Computed values

formula; case; theory; remark; initial-state Bader charge of Mo (no core hole) [e]; atoms-in-molecules (AIM) charge on Mo with the core vacancy present and its charge counted [e]
adsorbate-free Mo (110) facet; "surface Mo atom (bonded to H and 10 Mo, and to Ga of the adsorbate; 0.1 Å above the adsorbate-free surface's top heavy atom) beside intact adsorbed GaEt3, surface concentration Γ = 0.89 nm⁻²"; r2SCAN on r2SCAN+rVV10 geometries; at best metastable, as a reacted form is lower; 0.11; -0.33